HSE06 gives Rb3KZn2Sn2 (Pm, no. 6) a theoretical bandgap energy of 0.76 eV.

r²SCAN predicts that VPt<sub>5</sub>Ge (P4/mmm, No. 123) has a theoretical bandgap energy of 0.00 eV.

r²SCAN gives MgGa<sub>3</sub> (Pm-3m, No. 221) a theoretical bandgap energy of 0.00 eV.

HSE06 predicts that TaRuTe4 (Pmn21) has a theoretical bandgap energy of 0.00 eV.

r²SCAN gives Sr<sub>4</sub>Nb<sub>2</sub>O<sub>9</sub> (P-1, No. 2) a theoretical bandgap energy of 2.13 eV.

HSE06 predicts that Ba2Cu2FeF11 (P32) has a theoretical bandgap energy of 4.84 eV.

r2SCAN+U predicts that CsCoScF<sub>6</sub> (C2/m, No. 12) has a theoretical bandgap energy of 3.89 eV.

HSE06 gives NaEuPS<sub>4</sub> (P2<sub>1</sub>/m, No. 11) a theoretical bandgap energy of 2.08 eV.

HSE06 predicts that Cs<sub>2</sub>OsBr<sub>5</sub>Cl (I4mm, No. 107) has a theoretical bandgap energy of 1.44 eV.

HSE06 gives Ba2CrTaSe6 (C2/m) a theoretical bandgap energy of 1.14 eV.

HSE06 predicts that NiMoO<sub>4</sub>·H<sub>2</sub>O (C2/c, No. 15) has a theoretical bandgap energy of 4.34 eV.

HSE06 gives C<sub>10</sub>H<sub>22</sub>N<sub>4</sub>S<sub>2</sub> (P2<sub>1</sub>/c, No. 14) a theoretical bandgap energy of 5.32 eV.